Cd3MgSSeTe2 [Cm, No. 8]
functional: HSE06 hybrid DFT
calculated energy gap: 1.72 eV

TaV8 [I4/mmm, No. 139]
functional: MACE-MPA-0 (machine-learned potential)
Hill shear modulus: 28.14 GPa
modulus of elasticity (Hill average): 79.99 GPa
C11: 253.8 GPa
C12: 122.2 GPa
C13: 128.2 GPa
C33: 258.7 GPa